r2SCAN shifted to the HSE06 gap gives GaNpO4(OH)2 (space group P-1) a refractive index at 589 nm in a direction 53° from the b axis of 1.85, a n(589 nm) at 18° from the a axis of 2.25 and a principal refractive index at 589 nm (axis inclined 3° to c) of 2.29.

r2SCAN+rVV10 shifted to the HSE06 gap predicts that CsTlCuCl4 (space group P21/m) has a principal refractive index at 589 nm (axis inclined 17° to c) of 2.02, a n(589 nm) at 27° from the a axis of 2.06 and a refractive index n along [010] at λ = 589 nm of 2.48.

r2SCAN+rVV10 shifted to the HSE06 gap predicts that CsNaAg2Se2 (space group P-3m1) has a refractive index perpendicular to the c axis at 589 nm of 2.86 and an index of refraction for c-polarized light (589 nm) of 2.47.

r2SCAN shifted to the HSE06 gap + SOC predicts that Bi3Mg2Sb3O14 (space group R-3m) has a refractive index perpendicular to the c axis at 589 nm of 2.27 and an index of refraction for c-polarized light (589 nm) of 2.25.

r2SCAN+rVV10 shifted to the HSE06 gap gives K3Sm2TbTe6 (space group C2/m) a n(589 nm, E ⊥ ab) of 2.60, a refractive index n along [010] at λ = 589 nm of 2.93 and an a-axis refractive index at 589 nm of 2.93.

r2SCAN shifted to the HSE06 gap gives Sr2GdOsO6 (space group P21/c) a n(589 nm) at 62° from the a axis of 2.25, a principal refractive index at 589 nm (axis inclined 35° to c) of 2.25 and a refractive index at 589 nm in a direction 32° from the b axis of 2.33.

r2SCAN shifted to the HSE06 gap + SOC predicts that TlAgCu2Br4 (space group I222) has an a-axis refractive index at 589 nm of 2.24, a refractive index n along [010] at λ = 589 nm of 2.21 and an index of refraction for c-polarized light (589 nm) of 2.19.

r2SCAN+rVV10 shifted to the HSE06 gap gives AuRhCl4 (space group C2/c) a principal refractive index at 589 nm (axis inclined 22° to c) of 2.22, a refractive index n along [010] at λ = 589 nm of 2.22 and a n(589 nm) at 22° from the a axis of 2.38.

r2SCAN shifted to the HSE06 gap gives Li4AlRuO6 (space group C2) a n(589 nm, E ⊥ ab) of 2.12, a refractive index at 589 nm in a direction 19° from the b axis of 2.27 and a n(589 nm) at 19° from the a axis of 2.33.

r2SCAN shifted to the HSE06 gap predicts that RbGa(SeO4)2 (space group C2/m) has an a-axis refractive index at 589 nm of 1.68, a refractive index n along [010] at λ = 589 nm of 1.68 and a n(589 nm, E ⊥ ab) of 1.72.

r2SCAN shifted to the HSE06 gap predicts that Li7CmO6 (space group P1) has a refractive index at 589 nm nearly normal to the ac plane of 1.72, a principal refractive index at 589 nm (axis inclined 41° to c) of 1.90 and a n(589 nm) at 41° from the a axis of 2.01.

r2SCAN+rVV10 shifted to the HSE06 gap predicts that CaGeSe2 (space group Pm) has a n(589 nm) at 25° from the a axis of 3.66, a principal refractive index at 589 nm (axis inclined 26° to c) of 3.70 and a refractive index n along [010] at λ = 589 nm of 4.07.

r2SCAN+rVV10 shifted to the HSE06 gap predicts that ScUSe4 (space group P2/m) has an a-axis refractive index at 589 nm of 2.81, a refractive index n along [010] at λ = 589 nm of 3.40 and an index of refraction for c-polarized light (589 nm) of 3.84.

r2SCAN+rVV10 shifted to the HSE06 gap predicts that TlCaPuBr6 (space group P-31c) has a refractive index perpendicular to the c axis at 589 nm of 1.81 and an index of refraction for c-polarized light (589 nm) of 1.79.

r2SCAN+rVV10 shifted to the HSE06 gap gives Tl3La2NpTe6 (space group C2/m) a refractive index n along [010] at λ = 589 nm of 3.53, a refractive index n at 589 nm for polarisation normal to (100) of 3.52 and an index of refraction for c-polarized light (589 nm) of 3.54.

r2SCAN shifted to the HSE06 gap predicts that Zn2BeO3 (space group Imm2) has an a-axis refractive index at 589 nm of 1.88, a refractive index n along [010] at λ = 589 nm of 1.90 and an index of refraction for c-polarized light (589 nm) of 1.90.